Relaxed structures from a DFT study of Cl on C's site at the Si core of the basal 90° Shockley partial in SiC (P63mc)

They can include metastable forms and reference structures, such as a clean host or a free molecule. Learned potentials proposed many of the starting structures, and made any amorphous part.

The defect in the dipole's cell (C447ClSi448, charge -1), relaxed in r2SCAN:
896
Lattice="19.5527 -20.1928 -1.5565 17.7566 20.1928 1.5522 0 0 12.3107" pbc="T T T"
Si 8.975 -2.387 -0.184
C 8.889 -5.505 -0.063
C 30.295 -5.28 -0.074
C 17.59 -17.955 -0.016
Si 19.381 -17.336 -0.011
C 19.461 -15.445 -0.012
Si 15.945 -14.786 -0.013
Si 21.249 -14.821 -0.012
C 15.974 -12.898 -0.012
C 21.286 -12.921 -0.014
Si 14.209 -12.266 -0.012
Si 19.516 -12.284 -0.012
Si 24.855 -12.312 -0.021
C 14.206 -10.395 -0.012
C 19.52 -10.395 -0.011
C 24.863 -10.407 -0.016
Si 12.429 -9.787 -0.014
Si 17.743 -9.762 -0.011
Si 23.084 -9.757 -0.012
Si 28.425 -9.782 -0.025
C 12.41 -7.914 -0.019
C 17.717 -7.871 -0.009
C 23.069 -7.85 -0.009
C 28.417 -7.886 -0.039
Si 8.883 -7.354 -0.035
Si 14.17 -7.28 -0.011
Si 19.488 -7.24 -0.008
Si 24.859 -7.207 0
Si 30.196 -7.218 0.045
C 14.127 -5.404 -0.008
C 19.429 -5.351 -0.005
C 24.811 -5.298 -0.005
Si 10.644 -4.887 -0.018
Si 5.411 -4.814 -0.021
Si 15.872 -4.747 -0.005
Si 21.196 -4.707 -0.005
Si 32.081 -4.694 -0.026
Si 26.6 -4.626 0.029
C 10.653 -3.057 -0.008
C 5.495 -2.927 -0.019
C 15.769 -2.857 0.004
C 21.072 -2.811 -0.008
C 32.218 -2.766 -0.038
C 26.49 -2.725 0.029
Si 13.987 -2.254 0.005
Si 3.796 -2.239 0.01
Si 19.26 -2.197 -0.002
Si 24.603 -2.11 0.01
C 13.782 -0.367 0.029
C 19.048 -0.312 0.002
C 36.022 -0.298 -0.01
C 4.06 -0.346 0.07
Si 5.937 0.242 0.122
Si 11.991 0.228 0.072
Si 27.186 0.623 0.319
Si 9.407 0.203 1.202
C 8.074 -3.029 1.363
Si 25.161 0.359 1.423
C 8.969 2.092 1.413
C 20.239 -17.977 1.532
C 22.124 -15.466 1.528
C 16.814 -15.423 1.526
Si 23.924 -14.851 1.521
Si 18.591 -14.801 1.526
C 13.328 -12.875 1.526
C 18.626 -12.908 1.526
C 23.955 -12.943 1.521
Si 16.86 -12.275 1.526
Si 22.182 -12.294 1.525
C 11.549 -10.407 1.526
C 16.86 -10.394 1.527
C 22.19 -10.397 1.527
C 27.535 -10.425 1.522
Si 9.772 -9.806 1.523
Si 15.085 -9.771 1.527
Si 20.409 -9.761 1.529
Si 25.756 -9.757 1.525
C 9.764 -7.942 1.511
C 15.061 -7.89 1.526
C 20.385 -7.864 1.531
C 25.756 -7.853 1.53
Si 11.528 -7.324 1.526
Si 16.823 -7.254 1.53
Si 22.164 -7.228 1.531
Si 27.592 -7.209 1.535
C 6.258 -5.457 1.515
C 11.507 -5.463 1.53
C 16.768 -5.37 1.534
Si 29.345 -5.391 1.531
C 22.106 -5.336 1.534
C 27.47 -5.285 1.549
Si 8.03 -4.878 1.457
Si 13.24 -4.786 1.531
Si 18.523 -4.725 1.534
Si 23.883 -4.68 1.537
C 2.896 -2.872 1.54
C 13.165 -2.896 1.543
C 18.404 -2.832 1.538
C 23.742 -2.788 1.543
Cl 29.519 -2.734 1.514
Si 6.376 -2.359 1.526
Si 11.396 -2.311 1.527
Si 16.606 -2.216 1.544
Si 21.924 -2.173 1.537
Si 33.15 -2.143 1.522
C 1.353 -0.315 1.549
C 21.679 -0.289 1.539
C 33.376 -0.256 1.497
Si 19.888 0.329 1.545
Si 35.181 0.349 1.521
Si 29.915 0.395 1.515
C 3.358 2.194 1.55
C 19.718 2.222 1.546
C 30.095 2.292 1.55
Si 5.187 2.796 1.543
Si 10.754 2.755 1.516
Si 16.153 2.82 1.548
Si 21.465 2.866 1.545
Si 31.865 2.907 1.539
C 5.251 4.694 1.535
C 10.689 4.654 1.531
C 16.068 4.71 1.543
C 21.394 4.752 1.548
C 31.928 4.791 1.54
Si 7.059 5.304 1.508
Si 12.471 5.312 1.54
Si 17.838 5.354 1.545
Si 28.423 5.462 1.545
C 7.077 7.22 1.525
C 12.446 7.219 1.541
C 17.799 7.25 1.544
C 23.119 7.28 1.548
C 28.426 7.327 1.541
Si 10.655 7.849 1.537
Si 16.014 7.868 1.544
Si 21.342 7.884 1.545
Si 26.649 7.916 1.547
C 10.658 9.757 1.54
C 16.009 9.763 1.544
C 21.329 9.764 1.543
C 26.644 9.778 1.538
Si 14.228 10.398 1.545
Si 19.558 10.394 1.544
Si 24.867 10.382 1.54
C 14.257 12.308 1.544
C 19.574 12.286 1.544
C 24.866 12.25 1.535
Si 16.04 12.928 1.544
Si 21.348 12.897 1.542
C 16.1 14.826 1.548
C 21.392 14.78 1.542
Si 17.896 15.448 1.548
Si 16.273 17.999 1.548
Si 26.791 -1.658 1.6
C 11.155 -0.422 1.593
C 16.386 -0.331 1.561
Si 3.16 0.303 1.566
Si 14.568 0.284 1.585
C 14.381 2.176 1.551
C 24.918 2.319 1.566
Si 26.646 2.978 1.594
C 26.663 4.845 1.572
Si 23.15 5.396 1.553
C 18.016 17.347 1.554
C 28.147 -0.207 1.71
C 6.748 -0.524 1.758
C 8.28 -0.529 2.472
Si 8.81 -2.359 2.906
Si 8.882 -7.34 3.045
Si 30.196 -7.217 3.01
C 8.878 -5.48 3.02
Si 10.617 -4.831 3.05
C 30.847 -0.202 3.03
Si 7.945 2.717 2.971
C 7.956 4.636 3.026
C 17.585 -17.957 3.064
Si 19.376 -17.336 3.068
C 19.458 -15.445 3.066
Si 15.954 -14.773 3.066
Si 21.247 -14.82 3.066
C 15.979 -12.891 3.066
C 21.284 -12.92 3.064
Si 14.21 -12.271 3.067
Si 19.514 -12.284 3.066
Si 24.857 -12.314 3.059
C 14.207 -10.4 3.066
C 19.519 -10.395 3.068
C 24.864 -10.408 3.066
Si 12.432 -9.792 3.064
Si 17.742 -9.763 3.067
Si 23.085 -9.757 3.066
Si 28.425 -9.78 3.072
C 12.417 -7.924 3.059
C 17.716 -7.873 3.069
C 23.07 -7.85 3.07
C 28.417 -7.884 3.104
Si 14.172 -7.281 3.064
Si 19.486 -7.241 3.07
Si 24.86 -7.206 3.062
C 14.13 -5.405 3.065
C 19.426 -5.352 3.074
C 24.812 -5.298 3.077
C 30.297 -5.279 3.132
Si 5.412 -4.819 3.065
Si 15.871 -4.745 3.073
Si 21.192 -4.708 3.073
Si 32.086 -4.7 3.083
Si 26.597 -4.617 3.071
C 5.5 -2.942 3.072
C 10.575 -2.937 3.057
C 15.766 -2.852 3.081
C 21.064 -2.815 3.078
C 32.232 -2.785 3.088
C 26.478 -2.711 3.136
Si 3.791 -2.248 3.079
Si 13.978 -2.247 3.087
Si 19.255 -2.197 3.079
Si 24.61 -2.099 3.068
C 3.978 -0.35 3.109
C 13.696 -0.366 3.142
C 19.036 -0.313 3.078
C 36.013 -0.296 3.073
C 24.326 -0.219 3.052
Si 5.771 0.24 3.146
Si 0.516 0.325 3.092
Si 17.242 0.311 3.089
Si 22.526 0.371 3.069
Si 32.596 0.395 3.055
C 6.072 2.129 3.067
C 11.662 2.117 3.087
C 17.066 2.204 3.085
C 22.34 2.256 3.088
C 32.723 2.276 3.075
C 27.53 2.399 3.147
Si 2.495 2.832 3.092
Si 13.454 2.781 3.091
Si 18.822 2.843 3.083
Si 24.074 2.909 3.09
Si 34.498 2.885 3.075
Si 29.276 3.011 3.085
C 13.378 4.677 3.082
C 18.74 4.731 3.084
C 24.031 4.794 3.102
C 29.305 4.861 3.078
Si 9.761 5.276 3.065
Si 15.16 5.331 3.084
Si 20.5 5.373 3.085
Si 25.779 5.443 3.104
Si 31.072 5.446 3.078
C 9.759 7.199 3.075
C 15.127 7.231 3.083
C 20.463 7.263 3.084
C 25.769 7.312 3.09
Si 13.338 7.85 3.082
Si 7.978 7.857 3.069
Si 18.683 7.877 3.083
Si 23.993 7.901 3.086
Si 29.31 7.923 3.08
C 13.342 9.746 3.082
C 18.673 9.765 3.082
C 23.983 9.77 3.08
Si 11.563 10.398 3.08
Si 16.898 10.398 3.082
Si 22.211 10.389 3.081
C 11.611 12.291 3.083
C 16.921 12.298 3.083
C 22.218 12.27 3.08
Si 13.366 12.939 3.082
Si 18.7 12.916 3.083
Si 23.99 12.867 3.073
C 18.758 14.808 3.085
C 13.409 14.863 3.083
Si 20.543 15.426 3.084
Si 15.223 15.468 3.085
C 15.343 17.373 3.085
Si 18.921 17.98 3.093
Si 11.82 0.219 3.188
Si 30.575 -2.002 3.296
Si 27.868 0.59 3.423
Si 8.342 0.212 4.293
C 8.06 -3.008 4.496
Si 29.959 0.577 4.482
C 8.798 2.078 4.503
C 20.238 -17.976 4.605
C 22.123 -15.465 4.603
C 16.809 -15.429 4.604
Si 18.589 -14.805 4.606
Si 23.923 -14.85 4.597
C 13.324 -12.882 4.606
C 18.625 -12.91 4.605
C 23.954 -12.942 4.598
Si 16.859 -12.276 4.606
Si 22.181 -12.294 4.603
C 11.55 -10.406 4.602
C 16.859 -10.394 4.607
C 22.189 -10.396 4.606
C 27.534 -10.433 4.606
Si 9.772 -9.806 4.598
Si 15.085 -9.77 4.605
Si 20.409 -9.759 4.606
Si 25.761 -9.758 4.603
C 9.765 -7.944 4.584
C 15.06 -7.888 4.605
C 20.387 -7.861 4.609
C 25.755 -7.834 4.611
Si 11.527 -7.321 4.589
Si 16.822 -7.253 4.608
Si 22.166 -7.223 4.608
Si 27.543 -7.192 4.612
C 6.259 -5.463 4.597
C 11.506 -5.457 4.583
C 16.766 -5.37 4.611
C 22.111 -5.329 4.614
C 27.538 -5.242 4.618
Si 8.022 -4.869 4.556
Si 13.246 -4.797 4.604
Si 18.521 -4.725 4.613
Si 23.888 -4.67 4.611
Si 29.35 -4.611 4.602
C 2.899 -2.866 4.62
C 13.179 -2.918 4.615
C 18.402 -2.833 4.618
C 23.759 -2.77 4.623
C 29.35 -2.615 4.601
Si 11.415 -2.364 4.627
Si 6.38 -2.3 4.608
Si 16.607 -2.216 4.621
Si 21.923 -2.171 4.618
Si 33.175 -2.165 4.628
C 1.369 -0.316 4.639
C 16.399 -0.33 4.628
C 21.663 -0.291 4.598
C 33.381 -0.27 4.607
Si 14.593 0.286 4.643
Si 19.877 0.327 4.613
Si 35.178 0.346 4.617
Si 25.085 0.396 4.605
C 3.373 2.188 4.634
C 14.396 2.179 4.625
C 19.713 2.222 4.623
C 24.954 2.294 4.639
C 30.144 2.413 4.62
Si 10.685 2.683 4.599
Si 5.207 2.781 4.627
Si 16.16 2.823 4.624
Si 21.458 2.867 4.621
Si 31.897 2.952 4.617
C 10.656 4.614 4.611
C 5.258 4.683 4.615
C 16.072 4.712 4.623
C 21.39 4.754 4.626
C 26.662 4.842 4.648
C 31.944 4.82 4.617
Si 7.066 5.291 4.588
Si 12.454 5.293 4.617
Si 17.841 5.356 4.623
Si 23.141 5.412 4.626
Si 28.424 5.453 4.627
C 7.08 7.213 4.605
C 12.438 7.208 4.619
C 17.801 7.251 4.622
C 23.114 7.29 4.625
C 28.427 7.321 4.621
Si 10.653 7.849 4.615
Si 16.015 7.868 4.621
Si 21.339 7.888 4.623
Si 26.65 7.915 4.625
C 10.658 9.758 4.619
C 16.009 9.764 4.621
C 21.328 9.767 4.621
C 26.643 9.776 4.616
Si 14.229 10.4 4.619
Si 19.557 10.395 4.621
Si 24.868 10.384 4.617
C 14.257 12.311 4.622
C 19.573 12.286 4.622
C 24.867 12.255 4.612
Si 16.04 12.929 4.623
Si 21.347 12.896 4.62
C 16.1 14.828 4.622
C 21.391 14.778 4.621
Si 17.896 15.45 4.624
C 18.015 17.35 4.63
Si 16.27 17.999 4.628
Si 27.338 -2.044 4.657
C 6.597 -0.405 4.687
Si 3.188 0.298 4.666
Si 26.663 2.981 4.672
C 11.024 -0.535 4.837
C 26.881 -0.211 4.778
C 9.483 -0.556 5.514
Si 8.975 -2.387 5.971
C 17.587 -17.96 6.138
Si 19.378 -17.338 6.144
C 19.459 -15.447 6.143
Si 15.943 -14.788 6.142
Si 21.248 -14.822 6.143
C 15.972 -12.899 6.143
C 21.285 -12.921 6.142
Si 14.207 -12.268 6.142
Si 19.515 -12.284 6.143
Si 24.854 -12.311 6.136
C 14.205 -10.397 6.142
C 19.52 -10.394 6.144
C 24.863 -10.402 6.142
Si 12.429 -9.787 6.141
Si 17.743 -9.762 6.144
Si 23.084 -9.754 6.144
Si 28.431 -9.766 6.138
C 12.41 -7.914 6.136
C 17.717 -7.871 6.146
C 23.071 -7.845 6.148
C 28.441 -7.836 6.148
Si 8.882 -7.353 6.12
Si 14.169 -7.28 6.144
Si 19.487 -7.239 6.147
Si 24.856 -7.197 6.146
Si 30.236 -7.214 6.125
C 8.889 -5.504 6.093
C 14.126 -5.404 6.148
C 30.263 -5.287 6.135
Si 10.644 -4.887 6.137
Si 5.411 -4.814 6.134
Si 32.082 -4.694 6.139
C 10.653 -3.057 6.147
C 5.496 -2.928 6.136
C 32.175 -2.776 6.136
Si 30.382 -2.099 6.146
C 24.226 -0.257 6.119
C 36.025 -0.3 6.148
C 30.653 -0.203 6.073
Si 22.479 0.35 6.137
Si 32.508 0.383 6.123
C 11.689 2.119 6.143
Si 7.956 2.721 6.091
C 7.96 4.639 6.126
Si 9.761 5.279 6.145
C 19.428 -5.351 6.152
C 24.826 -5.283 6.153
Si 15.871 -4.747 6.151
Si 21.193 -4.706 6.152
Si 26.619 -4.616 6.179
C 15.768 -2.856 6.159
C 21.064 -2.811 6.158
C 26.562 -2.675 6.243
Si 13.986 -2.253 6.161
Si 3.797 -2.239 6.165
Si 19.253 -2.197 6.159
Si 24.62 -2.113 6.17
C 13.781 -0.367 6.185
C 4.061 -0.347 6.225
C 19.041 -0.312 6.164
Si 11.99 0.228 6.227
Si 0.511 0.325 6.166
Si 17.234 0.311 6.173
C 6.103 2.138 6.183
C 17.064 2.204 6.167
C 22.342 2.249 6.157
C 32.705 2.266 6.152
C 27.515 2.363 6.222
Si 2.492 2.835 6.166
Si 13.465 2.793 6.155
Si 18.823 2.841 6.164
Si 24.063 2.935 6.158
Si 34.489 2.875 6.156
Si 29.264 2.962 6.174
C 13.383 4.685 6.157
C 18.74 4.73 6.163
C 24.026 4.806 6.162
C 29.294 4.832 6.167
Si 15.161 5.337 6.159
Si 20.5 5.373 6.164
Si 25.78 5.446 6.179
Si 31.064 5.434 6.158
C 9.759 7.202 6.153
C 15.125 7.238 6.159
C 20.463 7.263 6.163
C 25.769 7.314 6.167
Si 7.976 7.853 6.15
Si 13.334 7.858 6.155
Si 18.683 7.877 6.162
Si 23.992 7.902 6.163
Si 29.31 7.925 6.158
C 13.335 9.761 6.157
C 18.673 9.765 6.161
C 23.983 9.77 6.157
Si 11.553 10.416 6.156
Si 16.898 10.398 6.16
Si 22.211 10.389 6.159
C 11.568 12.322 6.15
C 16.921 12.298 6.161
C 22.218 12.269 6.158
Si 13.356 12.941 6.158
Si 18.701 12.917 6.161
Si 23.991 12.864 6.153
C 13.427 14.85 6.167
C 18.758 14.809 6.162
Si 20.543 15.429 6.162
Si 15.231 15.459 6.166
C 15.362 17.364 6.172
Si 18.923 17.98 6.173
Si 5.937 0.242 6.277
Si 27.162 0.545 6.513
Si 9.407 0.203 7.358
C 8.074 -3.029 7.518
Si 8.03 -4.878 7.613
Si 25.075 0.534 7.569
C 8.969 2.092 7.568
C 20.239 -17.978 7.686
C 22.123 -15.466 7.683
C 16.812 -15.426 7.68
Si 23.923 -14.851 7.676
Si 18.59 -14.803 7.681
C 13.328 -12.874 7.682
C 18.625 -12.909 7.681
C 23.953 -12.942 7.676
Si 16.86 -12.276 7.681
Si 22.181 -12.293 7.68
C 11.549 -10.405 7.681
C 16.86 -10.394 7.682
C 22.189 -10.395 7.682
C 27.537 -10.415 7.677
Si 9.772 -9.806 7.679
Si 15.085 -9.772 7.682
Si 20.409 -9.759 7.683
Si 25.76 -9.755 7.68
C 9.764 -7.941 7.667
C 15.06 -7.89 7.681
C 20.387 -7.861 7.686
C 25.76 -7.833 7.685
Si 11.528 -7.324 7.681
Si 16.822 -7.254 7.685
Si 22.165 -7.224 7.686
Si 27.551 -7.19 7.688
C 6.258 -5.457 7.671
C 11.507 -5.463 7.685
C 16.766 -5.37 7.689
C 22.114 -5.33 7.69
C 27.555 -5.266 7.7
Si 13.24 -4.786 7.686
Si 18.521 -4.725 7.69
Si 23.891 -4.674 7.692
Si 29.384 -4.668 7.684
C 2.899 -2.872 7.696
C 13.165 -2.896 7.699
C 18.399 -2.833 7.696
C 23.768 -2.78 7.698
C 29.452 -2.759 7.682
Si 6.376 -2.359 7.681
Si 11.395 -2.311 7.682
Si 16.603 -2.216 7.701
Si 21.928 -2.175 7.695
Si 33.133 -2.169 7.677
C 11.155 -0.422 7.749
C 1.355 -0.316 7.704
C 16.384 -0.331 7.719
C 21.686 -0.291 7.696
C 33.374 -0.274 7.65
Si 3.161 0.303 7.722
Si 14.567 0.284 7.741
Si 19.889 0.328 7.703
Si 35.175 0.342 7.676
Si 29.927 0.41 7.669
C 3.359 2.193 7.705
C 14.38 2.177 7.708
C 19.723 2.221 7.702
C 30.087 2.301 7.707
C 24.91 2.389 7.711
Si 5.187 2.795 7.699
Si 10.754 2.756 7.671
Si 16.153 2.821 7.704
Si 21.469 2.864 7.702
Si 31.861 2.905 7.695
C 5.251 4.693 7.691
C 10.689 4.656 7.687
C 16.067 4.712 7.7
C 21.395 4.75 7.704
C 31.924 4.789 7.696
C 26.665 4.854 7.726
Si 7.058 5.303 7.665
Si 12.47 5.315 7.696
Si 17.838 5.355 7.701
Si 23.146 5.403 7.71
Si 28.423 5.467 7.701
C 7.075 7.219 7.684
C 12.444 7.224 7.696
C 17.798 7.251 7.7
C 23.118 7.284 7.704
C 28.426 7.33 7.696
Si 10.654 7.852 7.693
Si 16.012 7.87 7.699
Si 21.341 7.886 7.701
Si 26.649 7.92 7.702
C 10.657 9.766 7.697
C 16.007 9.765 7.699
C 21.329 9.765 7.698
C 26.644 9.78 7.693
Si 14.227 10.402 7.697
Si 19.558 10.395 7.699
Si 24.866 10.383 7.696
C 14.252 12.309 7.699
C 19.574 12.287 7.699
C 24.866 12.251 7.69
Si 16.039 12.927 7.7
Si 21.348 12.897 7.697
C 16.104 14.824 7.704
C 21.393 14.78 7.697
Si 17.898 15.447 7.704
C 18.019 17.346 7.71
Si 16.276 17.996 7.709
Si 27.649 -2.086 7.757
Si 26.659 2.997 7.753
C 6.749 -0.524 7.913
C 28.163 -0.231 7.872
C 8.28 -0.529 8.627
Si 8.81 -2.359 9.062
Si 7.945 2.717 9.127
C 17.585 -17.956 9.217
Si 19.376 -17.336 9.222
C 19.458 -15.444 9.221
Si 15.956 -14.772 9.219
Si 21.246 -14.82 9.22
C 15.98 -12.89 9.221
C 21.283 -12.92 9.219
Si 14.212 -12.269 9.222
Si 19.514 -12.284 9.221
Si 24.856 -12.313 9.212
C 14.207 -10.398 9.221
C 19.519 -10.394 9.222
C 24.865 -10.403 9.218
Si 12.432 -9.791 9.219
Si 17.742 -9.763 9.222
Si 23.085 -9.755 9.221
Si 28.431 -9.767 9.219
C 12.416 -7.924 9.215
C 17.716 -7.872 9.224
C 23.072 -7.846 9.223
C 28.441 -7.838 9.224
Si 8.882 -7.34 9.201
Si 14.171 -7.281 9.219
Si 19.486 -7.24 9.225
Si 24.857 -7.2 9.226
Si 30.236 -7.215 9.24
C 8.878 -5.48 9.176
C 14.129 -5.405 9.221
C 19.427 -5.352 9.228
C 24.83 -5.29 9.227
C 30.266 -5.289 9.232
Si 5.412 -4.819 9.22
Si 10.617 -4.831 9.205
Si 15.87 -4.745 9.228
Si 21.193 -4.707 9.229
Si 32.089 -4.702 9.228
Si 26.623 -4.622 9.235
C 5.501 -2.942 9.228
C 10.575 -2.937 9.212
C 15.764 -2.853 9.237
C 21.064 -2.816 9.229
C 32.197 -2.796 9.226
C 26.575 -2.683 9.233
Si 3.792 -2.249 9.235
Si 13.976 -2.247 9.243
Si 19.255 -2.199 9.233
Si 24.669 -2.117 9.21
Si 30.423 -2.103 9.189
C 19.039 -0.315 9.234
C 36.015 -0.299 9.225
C 24.413 -0.232 9.169
C 30.831 -0.237 9.157
Si 0.516 0.324 9.245
Si 17.244 0.311 9.245
Si 22.555 0.359 9.216
Si 32.575 0.373 9.197
C 6.072 2.128 9.222
C 11.662 2.118 9.242
C 17.068 2.205 9.24
C 22.355 2.248 9.243
C 32.719 2.265 9.225
Si 2.494 2.832 9.246
Si 13.453 2.782 9.247
Si 18.825 2.843 9.239
Si 34.494 2.879 9.227
Si 29.275 3.014 9.24
C 7.957 4.635 9.181
C 13.377 4.679 9.237
C 18.741 4.731 9.239
C 29.302 4.864 9.234
Si 9.76 5.277 9.22
Si 15.157 5.335 9.239
Si 20.501 5.373 9.242
Si 31.072 5.446 9.234
C 9.758 7.202 9.23
C 15.122 7.238 9.238
C 20.463 7.263 9.24
C 25.769 7.317 9.244
Si 7.977 7.859 9.224
Si 13.332 7.86 9.237
Si 18.683 7.877 9.239
Si 23.992 7.903 9.243
Si 29.31 7.925 9.236
C 13.332 9.765 9.238
C 18.673 9.765 9.238
C 23.983 9.771 9.236
Si 11.551 10.418 9.235
Si 16.898 10.398 9.238
Si 22.211 10.389 9.237
C 11.568 12.342 9.238
C 16.921 12.297 9.239
C 22.218 12.27 9.235
Si 13.364 12.947 9.237
Si 18.701 12.916 9.239
Si 23.991 12.867 9.229
C 18.76 14.807 9.241
C 13.417 14.854 9.237
Si 20.544 15.426 9.239
Si 15.227 15.464 9.24
C 15.342 17.368 9.24
Si 18.925 17.979 9.248
C 3.979 -0.351 9.264
C 13.695 -0.366 9.298
Si 5.771 0.24 9.301
Si 11.82 0.219 9.344
C 27.529 2.387 9.295
Si 24.073 2.928 9.266
C 24.032 4.802 9.259
Si 25.781 5.452 9.26
Si 27.873 0.571 9.577
Si 8.342 0.212 10.449
Si 29.97 0.578 10.598
C 27.534 -10.433 10.747
C 9.765 -7.944 10.739
Si 11.527 -7.321 10.745
C 11.506 -5.457 10.738
Si 8.022 -4.869 10.712
C 8.06 -3.008 10.652
C 23.777 -2.775 10.746
C 29.353 -2.621 10.747
Si 33.178 -2.165 10.735
C 21.688 -0.291 10.744
C 8.798 2.078 10.658
Si 7.065 5.29 10.742
C 20.238 -17.975 10.76
C 22.123 -15.464 10.758
C 16.812 -15.425 10.759
Si 18.591 -14.803 10.761
Si 23.923 -14.85 10.751
C 13.328 -12.877 10.761
C 18.626 -12.909 10.76
C 23.954 -12.942 10.751
Si 16.86 -12.275 10.761
Si 22.181 -12.294 10.757
C 11.55 -10.406 10.759
C 16.86 -10.393 10.762
C 22.189 -10.396 10.759
Si 9.773 -9.807 10.754
Si 15.085 -9.77 10.76
Si 20.409 -9.759 10.761
Si 25.761 -9.759 10.758
C 15.06 -7.888 10.76
C 20.387 -7.861 10.763
C 25.755 -7.836 10.761
Si 16.822 -7.253 10.763
Si 22.167 -7.224 10.765
Si 27.544 -7.196 10.766
C 6.259 -5.463 10.753
C 16.767 -5.37 10.766
C 22.113 -5.329 10.765
C 27.542 -5.251 10.782
Si 13.246 -4.797 10.76
Si 18.522 -4.725 10.768
Si 23.893 -4.672 10.764
Si 29.352 -4.616 10.763
C 2.899 -2.866 10.776
C 13.179 -2.918 10.771
C 18.403 -2.833 10.772
Si 11.414 -2.364 10.783
Si 6.38 -2.3 10.764
Si 16.607 -2.216 10.775
Si 21.938 -2.174 10.76
Si 27.352 -2.05 10.838
C 6.597 -0.405 10.843
C 1.368 -0.316 10.794
C 16.4 -0.331 10.782
C 33.382 -0.27 10.751
Si 3.187 0.298 10.821
Si 14.593 0.286 10.798
Si 19.891 0.327 10.763
Si 35.178 0.347 10.765
Si 25.122 0.394 10.781
C 3.373 2.188 10.789
C 14.397 2.179 10.78
C 19.718 2.221 10.776
C 24.964 2.29 10.796
C 30.152 2.415 10.764
Si 10.685 2.683 10.755
Si 5.207 2.781 10.782
Si 16.161 2.824 10.779
Si 21.464 2.863 10.782
Si 26.671 2.993 10.822
Si 31.901 2.954 10.764
C 10.656 4.615 10.766
C 5.258 4.683 10.77
C 16.072 4.713 10.777
C 21.393 4.751 10.78
C 31.948 4.822 10.771
C 26.664 4.85 10.798
Si 12.453 5.295 10.772
Si 17.84 5.356 10.778
Si 23.144 5.407 10.791
Si 28.427 5.458 10.785
C 7.078 7.212 10.756
C 12.436 7.213 10.773
C 17.799 7.252 10.777
C 23.116 7.287 10.782
C 28.428 7.325 10.777
Si 10.652 7.853 10.77
Si 16.014 7.87 10.776
Si 21.34 7.887 10.779
Si 26.65 7.916 10.782
C 10.657 9.766 10.773
C 16.007 9.765 10.776
C 21.328 9.766 10.776
C 26.643 9.777 10.771
Si 14.227 10.404 10.777
Si 19.557 10.395 10.777
Si 24.868 10.384 10.773
C 14.251 12.312 10.778
C 19.573 12.286 10.777
C 24.867 12.255 10.767
Si 16.039 12.928 10.777
Si 21.347 12.896 10.775
C 16.103 14.825 10.777
C 21.392 14.778 10.777
Si 17.898 15.449 10.779
C 18.019 17.349 10.784
Si 16.274 17.996 10.777
C 26.906 -0.218 10.938
C 11.024 -0.536 10.993
C 9.483 -0.557 11.67
Si 30.55 -1.999 12.033
C 30.681 -0.169 12.205
Si 7.956 2.721 12.246
C 24.218 -0.27 12.251
Si 0.511 0.326 12.32
Si 17.238 0.311 12.324
Si 22.492 0.354 12.297
Si 32.532 0.405 12.268
C 6.102 2.138 12.338
C 11.689 2.119 12.298
C 17.065 2.203 12.32
C 22.34 2.248 12.316
C 32.713 2.278 12.304
Si 2.492 2.836 12.321
Si 13.466 2.793 12.31
Si 18.824 2.84 12.318
Si 24.078 2.901 12.34
Si 34.495 2.882 12.309
Si 29.284 2.976 12.321
C 7.959 4.639 12.28
C 13.383 4.685 12.311
C 18.74 4.729 12.317
C 24.032 4.788 12.322
C 29.308 4.843 12.322
Si 9.761 5.279 12.299
Si 15.161 5.337 12.314
Si 20.501 5.372 12.319
Si 25.78 5.44 12.337
Si 31.071 5.442 12.313
C 9.759 7.202 12.306
C 15.125 7.238 12.314
C 20.463 7.262 12.317
C 25.769 7.311 12.322
Si 7.976 7.852 12.297
Si 13.334 7.858 12.312
Si 18.683 7.877 12.316
Si 23.993 7.901 12.32
Si 29.312 7.925 12.315
C 13.335 9.761 12.313
C 18.673 9.765 12.316
C 23.984 9.769 12.313
Si 11.553 10.416 12.314
Si 16.898 10.398 12.316
Si 22.211 10.388 12.314
C 11.568 12.322 12.327
C 16.921 12.298 12.316
C 22.218 12.269 12.313
Si 13.356 12.941 12.322
Si 18.701 12.917 12.316
Si 23.991 12.864 12.308
C 13.428 14.849 12.317
C 18.758 14.809 12.318
Si 20.543 15.429 12.318
Si 15.232 15.459 12.317
C 15.364 17.364 12.315
Si 18.923 17.98 12.328
C 27.542 2.417 12.358
